Calculated properties

Mo(110), with half a layer of O in threefold hollows (2×1), Si atom (in C3H9Si; bonded to 3 C, and to O of the surface) of reacted SiHMe3 (split into C3H9Si (on O) and H (on Mo)), coverage 0.89 per nm² by r²SCAN ΔSCF on r²SCAN+rVV10 geometries (remark: not checked against measurements; other products may be lower) → core-level Si 2p3/2 binding-energy shift (relative to Si bonded to H and 3 C in gaseous SiHMe3, after adding the adsorbate-free surface's work function) 0.05 eV, initial-state part of the Si 2p3/2 shift (relative to Si bonded to H and 3 C in gaseous SiHMe3, after adding the adsorbate-free surface's work function) 1.79 eV, final-state (screening) part of the Si 2p3/2 shift (relative to Si bonded to H and 3 C in gaseous SiHMe3, after adding the adsorbate-free surface's work function) -1.74 eV